Simulation summary

Task: estimate the PBEsol ΔSCF on r²SCAN+rVV10 geometries result for a surface Ti atom (bonded to 5 N, and to O of the adsorbate; level with the adsorbate-free surface's top heavy atom; one of 3 alike) beside reacted MeSO3H (split into CH3O2S (on Ti) and OH (on Ti)) on bare TiN(100) (coverage 0.86 per nm²) (remark: its lab check passed, but had no case like this; other products may be lower).
Answer: ΔBE(Ti 2p3/2) vs. the substrate peak 0.36 eV

Q: What does PBEsol ΔSCF on r²SCAN+rVV10 geometries give for a surface Ti atom (bonded to 5 Si, and to Cl of the adsorbate; 0.1 Å above the adsorbate-free surface's top heavy atom) beside reacted HCl (split into Cl (on Ti) and H (on Si and Ti)) on bare C54-TiSi2(001) (coverage 0.64 per nm²) (remark: its lab check passed, but had no case like this; the thin slab distorts; the surface is metastable, as it has a lower form; includes a rearrangement of the slab; other products may be lower)?
A: The ΔBE(Ti 2p3/2) vs. the substrate peak is 0.80 eV.